Computed values

compound, space group, case, theory, remark, result
silicon, -, "complex of substitutional Sb and a Si interstitial, total spin moment of 0 μB in the +3 charge state and 1 μB in the +2 charge state, with a metastable structure in the +2 charge state", r²SCAN, the pair isn't bound at some charges; such values missed their lab check, "relaxation energy (charge +3, from the geometry of charge +2) 0.34 eV; Huang Rhys factor (charge +3, from the geometry of charge +2) 17; effective phonon energy (charge +3, along the +3/+2 configuration coordinate) 20 meV; relaxation energy (charge +2, from the geometry of charge +3) 0.20 eV; Huang Rhys factor (charge +2, from the geometry of charge +3) 10; effective phonon energy (charge +2, along the +3/+2 configuration coordinate) 19 meV"
wurtzite GaN, P63mc, "Cd on Ga's site next to Cd on Ga's site, net spin 2 μB at charge 0 and 1 μB at charge -1", DD-r2SCAN, from an extrapolated curve; such values missed their lab check, "relaxation energy (charge 0, from the geometry of charge -1) 0.27 eV; Huang Rhys factor (charge 0, from the geometry of charge -1) 5.9"